* ordered In₀.₄Ga₀.₆As₀.₄Sb₀.₆ in R3m, +1% equibiaxial strain in (10-10), other strain components zero: PBEsol (remark: without LO-TO splitting) highest Γ-point phonon frequency 239 cm⁻¹
* Ta-Ni-Sn compound TaNi₆Sn in P4/mmm: HISS (remark: without LO-TO splitting) highest Γ-point phonon frequency 270 cm⁻¹
* CaSb₂S₄ in R-3m: SevenNet-l3i5+D3(BJ) (machine-learned potential) mean atomic volume 23.1 Å³/atom
* GaB₂N₂As in P3m1: HSE06 computed band gap 0.00 eV
* ordered MgSn₀.₅Ge₀.₅O₃ in C2/m: PBEsol electron band mass 0.26 m_0
* SrCaNBr in P-3m1, lattice fixed to that of SrCaNI: r²SCAN lowest Γ-point phonon frequency excluding acoustic modes (imaginary reported as negative) 36.38 cm⁻¹, average high-frequency dielectric constant 4.439, directionally averaged long-wavelength refractive index 2.107, linear birefringence (e-ray index minus o-ray index) -0.048
* LiCa₄P₃N₆ in Im-3m: PBEsol DOS within ~0.4 eV of EF 0.414 states/eV per atom, polycrystalline shear modulus in the Voigt-Reuss-Hill approximation 38.28 GPa, Young's modulus (Voigt–Reuss–Hill average) 96.86 GPa, elastic stiffness constant C11 121.5 GPa, elastic stiffness constant C12 42.30 GPa, elastic stiffness constant C44 37.43 GPa
* Ag₂SrGeCl₆ in R3: HSE06 computed minimum direct band gap 4.476 eV
* CaO in P42/mnm: r²SCAN lowest Γ-point phonon frequency excluding acoustic modes (imaginary reported as negative) 73.07 cm⁻¹
* ordered K₀.₆Li₀.₄I in Imm2: LDA (remark: doubtful: it includes the strain energy of another functional's geometry) formation energy -1.60 eV per atom
* Pb₃Zn₃Te₅Se in Cm: LDA mean atomic volume 31.2 Å³/atom
* HfSSe in P3m1, under an applied pressure of 2 GPa: r2SCAN+D3(BJ) a-axis length 3.658 Å, lattice constant c 23.33 Å, density ρ 7.111 g/cm³, average nearest-neighbor distance 2.581 Å, shortest center-to-vertex distance in the S coordination polyhedron 2.528 Å, maximum distance from S to its first-shell neighbors 2.542 Å
* Y2Pt3PdGa2 in P3m1: PET-OMAD-S (machine-learned potential) mean atomic volume 18.3 Å³/atom
* Hg-Ni compound HgNi in Pm-3m: LDA (remark: without LO-TO splitting) highest Γ-point phonon frequency 192 cm⁻¹
* L21 ScCo₂Sn, +1.5% (001) biaxial strain: PBEsol lowest Γ-point phonon frequency excluding acoustic modes (imaginary reported as negative) 175.8 cm⁻¹
* Rb2KAt3 in P-3m1: PET-MAD-S 1.6 (machine-learned potential) (remark: without LO-TO splitting) highest Γ-point phonon frequency 105 cm⁻¹
* nickel zinc antimonide (Ni₂ZnSb) in Fm-3m: r²SCAN density ρ 9.284 g/cm³, average nearest-neighbor distance 2.606 Å, a-axis length 6.017 Å, average Zn-site bond length (8 nearest neighbors) 2.606 Å
* indium gallium aluminum phosphide (InGa₃Al₂P₆) in Cm: r²SCAN mh* (harmonic average over directions) 0.291 m_0
* rubidium scandium mercury bromide (RbScHgBr₆) in P312: PBEsol formation energy -1.45 eV per atom
* rubidium mercury fluoride (RbHgF) in P4/nmm: PBEsol+D3 (remark: doubtful: it relaxed to a cell whose proportions differ from the given one's by over 8%) lowest Γ-point phonon frequency excluding acoustic modes (imaginary reported as negative) 35.86 cm⁻¹
* Ba-Ag-Sn compound BaAg₂Sn₃ in P6/mmm: PBEsol (remark: doubtful) DOS within ~0.2 eV of EF 0.413 states/eV per atom
* gold copper gallium oxide (AuCuGa₂O₄) in P-6m2, under an applied pressure of 16 GPa: HSE06 a-axis length 2.899 Å, lattice constant c 11.68 Å, density ρ 9.062 g/cm³, average nearest-neighbor distance 1.907 Å, shortest center-to-vertex distance in the O coordination polyhedron 1.813 Å, maximum distance from O to its first-shell neighbors 2.039 Å
* LaBiO₂S in P2₁/m: PBEsol computed band gap 2.46 eV
* KNa₂POS₃ in Cm, +4.5% equibiaxial strain in (001), other strain components zero: r²SCAN average nearest-neighbor distance 2.136 Å, shortest center-to-vertex distance in the O coordination polyhedron 1.533 Å, maximum distance from O to its first-shell neighbors 1.533 Å
* Sr-Nb-Pt compound SrNb₂Pt₂ in I4/mmm: r²SCAN density ρ 10.14 g/cm³, average nearest-neighbor distance 2.803 Å, a-axis length 4.307 Å, average Pt-site bond length (5 nearest neighbors) 2.676 Å
* TiMoSi in Ima2: HSE06 B0 209 GPa
* MgSbO₃ in R-3: PBEsol (remark: doubtful: two programs disagree under PBEsol) total (electronic + ionic) dielectric constant 27.9
* ordered HgS₀.₅Se₀.₅ in P6₃mc: PET-OMAD-S (machine-learned potential) (remark: without LO-TO splitting) highest Γ-point phonon frequency 255 cm⁻¹
* Ge4S2SeTe in C2/m: LC-ωPBE mean atomic volume 22.8 Å³/atom
* CoAsO4 in C2/m: r2SCAN+rVV10 mean atomic volume 10.2 Å³/atom
* In2AlN3 in P3m1, -3% biaxial strain in the (0001) plane: PET-MAD-S 1.6 (machine-learned potential) average κL at 300 K 69.06 W/(m·K), lattice thermal conductivity perpendicular to the c axis at 300 K 79.00 W/(m·K), c-axis phonon thermal conductivity κph at T = 300 K 49.19 W/(m·K), direction-averaged lattice contribution to the thermal conductivity at 300 K with every element isotopically pure 69.56 W/(m·K)
* Sr2Cr2OSe2F2 in I4/mmm, at 12 GPa: SCAN magnetic moment 0.87 μB per atom